PBEsol+DMFT predicts that MoW₂S₂Se₂Te₂ [P3m1] (-3% biaxial strain in the (0001) plane) has a largest lasting magnetic moment of any d shell in the paramagnetic regime of 0.000 Bohr magnetons, a largest unscreened (instantaneous) d-shell local moment of 1.755 Bohr magnetons and a mass enhancement factor of 1.013.
LDA gives SbOI3 [C2/m] (remark: doubtful: it includes the strain energy of another functional's geometry) a heat of formation of -0.7 eV/atom.
rev-vdW-DF2 predicts that CrS₂ [Fmm2] has a photon energy at which the absorption coefficient reaches 10 μm⁻¹ of 1.141 eV, a reflectivity at 589 nm of 48.00 %, an index of refraction n for 589 nm light of 4.488, a k at 589 nm of 2.099, an index of refraction n for 193 nm light of 1.100 and a k at 193 nm of 1.607.
r²SCAN gives 2H-AlN (+1.12% shear strain between [11-20] and [1-100]) a directionally averaged hole effective mass (harmonic mean) of 0.702 m0, an elastic strain energy of 0.551 meV/atom and a tangential stress of 1.513 GPa.